r2SCAN gives an In atom (bonded to 5 O; 3.45 Å from the defect) at interstitial H (charge -1; as H on metal; nearest metals Zn at 1.6 Å, Ga at 2.4 Å, Ga at 2.6 Å, Zn at 3.3 Å and Zn at 3.4 Å) in melt-quenched amorphous InGaZnO4 (quench rate 270 K/ps) (remark: such values missed their lab check, which had only other elements; a learned potential made the glass; usually not the lowest form at this charge; includes a lasting rearrangement of the glass) a C_Q (e²qQ/h) of ¹¹⁵In of 339 MHz and an EFG tensor asymmetry of 0.20.